Simulation summary

## W [Im-3m], He migration by the interstitial mechanism, under 1 bar of He, as if the solution stayed dilute and no compound formed
PBEsol + harmonic transition-state theory on rescaled r2SCAN geometries and vibrations results
remark: not checked against measurements; rough, as the barrier is comparable to kT
base-10 logarithm of the permeability in atoms per meter per second at 100 °C: -68.4
base-10 logarithm of the permeability in atoms per meter per second at 400 °C: -30.7
base-10 logarithm of the permeability in atoms per meter per second at 800 °C: -13.2

## Rh [Fm3̄m], chlorine diffusing interstitially, HCl and H₂ partial pressures of 1 bar each, dilute-solution approximation, compound formation neglected
RPBE + harmonic transition-state theory on rescaled r2SCAN geometries and vibrations results
remark: not checked against measurements; the small cell strains the interstitial, raising its energy; the small cell strains the saddle, raising its energy
base-10 logarithm of the permeability in atoms per meter per second at 100 °C: -84.1
base-10 logarithm of the permeability in atoms per meter per second at 400 °C: -39.0
base-10 logarithm of the permeability in atoms per meter per second at 800 °C: -18.0

## Ag [Fm-3m], H migration by the interstitial mechanism, no tunneling, under 1 bar of H2, as if the solution stayed dilute and no compound formed
RPBE + harmonic transition-state theory on rescaled r2SCAN geometries and vibrations results
remark: the same calculation in r2SCAN missed its lab check on activation energies
base-10 logarithm of the permeability in atoms per meter per second at 100 °C: 5.4
base-10 logarithm of the permeability in atoms per meter per second at 400 °C: 11.7
base-10 logarithm of the permeability in atoms per meter per second at 800 °C: 14.6

## HfN [Fm3̄m], oxygen diffusing interstitially, at 1 bar O₂, assuming a dilute solution and no compound formation
RPBE + harmonic transition-state theory on rescaled r2SCAN geometries and vibrations results
remark: not checked against measurements
base-10 logarithm of the permeability in atoms per meter per second at 100 °C: -9.4
base-10 logarithm of the permeability in atoms per meter per second at 400 °C: 2.8
base-10 logarithm of the permeability in atoms per meter per second at 800 °C: 8.6

## Cu [Fm-3m], He migration by the interstitial mechanism, under 1 bar of He, as if the solution stayed dilute and no compound formed
RPBE + harmonic transition-state theory on rescaled r2SCAN geometries and vibrations results
remark: not checked against measurements; rough, as the barrier is comparable to kT
base-10 logarithm of the permeability in atoms per meter per second at 100 °C: -38.9
base-10 logarithm of the permeability in atoms per meter per second at 400 °C: -14.2
base-10 logarithm of the permeability in atoms per meter per second at 800 °C: -2.7

## NTi₂ [P4₂/mnm], fluorine diffusing interstitially, ∥ [001] (fastest axis), P_HF = P_H₂ = 1 bar, dilute behavior assumed, formation of compound phases excluded
r2SCAN + harmonic transition-state theory results
remark: not checked against measurements
base-10 logarithm of the permeability in atoms per meter per second at 100 °C: 16.5
base-10 logarithm of the permeability in atoms per meter per second at 400 °C: 16.8
base-10 logarithm of the permeability in atoms per meter per second at 800 °C: 17.1

## AlTi [P4/mmm], boron diffusing interstitially, ∥ [001] (fastest axis), P_B₂H₆ = P_H₂ = 1 bar, dilute behavior assumed, formation of compound phases excluded
r2SCAN+rVV10 + harmonic transition-state theory on rescaled r2SCAN geometries and vibrations results
remark: not checked against measurements; run without spin, though r2SCAN would give the crystal moments; beyond the dilute limit, so only a formal value
base-10 logarithm of the permeability in atoms per meter per second at 100 °C: -1.0
base-10 logarithm of the permeability in atoms per meter per second at 400 °C: 12.1
base-10 logarithm of the permeability in atoms per meter per second at 800 °C: 18.3

## AlIr [Pm3̄m], phosphorus diffusing interstitially, PH₃ and H₂ partial pressures of 1 bar each, dilute-solution approximation, compound formation neglected
RPBE + harmonic transition-state theory on rescaled r2SCAN geometries and vibrations results
remark: not checked against measurements; the real crystal is probably full of vacancies, unlike this ideal one; the small cell strains the interstitial, raising its energy; the small cell strains the saddle, raising its energy
base-10 logarithm of the permeability in atoms per meter per second at 100 °C: -67.4
base-10 logarithm of the permeability in atoms per meter per second at 400 °C: -27.0
base-10 logarithm of the permeability in atoms per meter per second at 800 °C: -8.2